compound  space group  method  average volume per atom [Å³ per atom]
monoclinic BaO4Sr  C2/m  MACE-MPA-0 (machine-learned potential)  16
WNi3Cu2  P4/mmm  PET-OMat-S (machine-learned potential)  12